Simulation summary

cobalt germanide Co3Ge2 in P-6m2 by PBEsol → magnetization M 0.4 μB per atom
GaAl2B3N6 in P3m1 by PBEsol → heat of formation -0.9 eV atom⁻¹
vanadium niobium molybdenum oxide V2NbMoO8 in Cmmm, under biaxial strain of -1% in the (100) plane by PBE → lattice parameter along the a axis 6.654 Å, b lattice parameter 6.695 Å, c-axis length 5.761 Å, mass density 5.418 g/cc, average nearest-neighbor distance 1.954 Å, minimum first-shell coordination distance d_min of O 1.935 Å
niobium chromium tantalum carbide NbCr2Ta3C6 in P3 by SevenNet-0 (machine-learned potential) → Voigt–Reuss–Hill shear modulus 52.22 GPa, Hill Young's modulus EH 145.1 GPa, elastic modulus C11 269.1 GPa, elastic modulus C12 196.2 GPa, elastic modulus C13 168.7 GPa, elastic modulus C33 380.6 GPa
rhenium molybdenum tungsten selenide ReMoWSe9 in P3m1 by LDA → calculated energy gap 0.0 eV
cadmium manganese telluride CdMnTe2 in P3m1 by SevenNet-0 (machine-learned potential) (remark: not the ground state) → volume per atom 34 A^3/atom
InGa3N3Sb in P3m1 by rev-vdW-DF2 → volume per atom 16 A^3/atom
PbSn in R-3m, started as R3m by PW91 (remark: doubtful) → D(E) averaged from about 0.2 eV below to about 0.2 eV above EF 0.532 states/eV per atom, average Fermi velocity 14.92 10⁵ m/s
As2GaIn2P in Cm, under biaxial strain of +2% in the (001) plane by PBEsol → lattice parameter along the a axis 14.02 Å, b lattice parameter 4.234 Å, c-axis length 5.790 Å, mass density 5.139 g/cc, average nearest-neighbor distance 2.477 Å, minimum first-shell coordination distance d_min of Ga 2.380 Å
magnesium cadmium zinc oxide MgCd3Zn4O8 in Pm, uniaxially strained by +2.25% along [001], zero transverse strain by B3LYP → calculated Eg^dir 2.157 eV
tetragonal rutile stannic oxide, under biaxial strain of +0.8% in the (001) plane by PBEsol → energy relative to the unstrained structure 1.178 meV atom⁻¹, average in-plane normal stress (+ tensile, − compressive) 2.243 GPa
Zr-Ag-Hg compound Zr3Ag3Hg2 in Pmm2, P = 4 GPa by PBEsol → largest Ag–ligand distance in the first coordination shell 3.058 Å, ΔV/V -3.427 %
HgMgSeTe in R3m, -3% axial strain in the [1-100] direction by r²SCAN → volume per atom 31 A^3/atom
γ-yttrium pyrosilicate, ε_biax = -2.25% in the (001) plane, all other strains zero by HSE06@PBE → calculated Eg^dir 7.097 eV
tantalum niobium nitride TaNb4N5 in P-6m2, under biaxial strain of +0.5% in the (0001) plane by PW91 → D(E) averaged from about 0.2 eV below to about 0.2 eV above EF 0.108 states/eV per atom
Al4N3P in Amm2 by vdW-DF2 → heat of formation -1.3 eV atom⁻¹
Mn5Pd in P-3m1 by MACE-MPA-0 (machine-learned potential) → lowest zone-centre optic mode frequency (negative when imaginary) 19.98 cm-1
Al2Ga4N3P3 in P3m1, P = 9 GPa by SevenNet-l3i5 (machine-learned potential) → volume per atom 14 A^3/atom
rock-salt hafnium mononitride by PBEsol (remark: without LO-TO splitting) → highest optical phonon frequency at Γ 510 cm-1
tungsten hydride W3H8 in Cmmm by PBE → volume per atom 8 A^3/atom
Fe3Al in Fm-3m by PBEsol → D(E) averaged from about 0.2 eV below to about 0.2 eV above EF 0.862 states/eV per atom, average Fermi velocity 2.500 10⁵ m/s, DOS spin polarization near EF -37.23 %, max. atomic spin moment ms 2.337 Bohr magnetons [lab value: ordered moment = 2.14 μB (for Fe, Fe I site)]
Ru-Al-Co compound RuAl2Co in Fm-3m by PET-OMat-S (machine-learned potential) → volume per atom 13 A^3/atom
D019 Ti3In in P63/mmc by LAK (remark: doubtful: it includes the strain energy of another functional's geometry) → heat of formation -0.1 eV atom⁻¹
CMoNTi in P3m1 by PET-OMAD-S (machine-learned potential) → elastic modulus C44 124.5 GPa, Poisson's ratio νH in the Hill approximation 0.268, polycrystalline P-wave velocity 8.346 km/s, polycrystalline shear wave velocity 4.699 km/s, Debye temperature from elastic constants 722.4 K